DFT results

## cubic PuInF6 (Fm-3m)
r2SCAN+U results
E_above_hull: 98 meV atom⁻¹
density: 4.71 g/cm3

## orthorhombic SnIn4Ca3 (Cmcm)
r2SCAN results
volume-normalised absorption cross-section of a small spherical particle in water over 400–700 nm: 12 μm²/μm³
volume-normalised absorption cross-section of a small spherical particle in water over 700–1350 nm: 3.8 μm²/μm³

## TiCuGe2 (P4/nmm)
r2SCAN results
abs(CQ) for Cu: 5.82 MHz
Cu NQR frequency ν_NQR (highest line): 2.91 MHz

## hexagonal Ag5Pt (P-62m)
r2SCAN results
elastic modulus c11: 176 GPa
elastic modulus c12: 107 GPa
elastic modulus c13: 86.2 GPa
elastic modulus c33: 202 GPa
elastic modulus c44: 28.7 GPa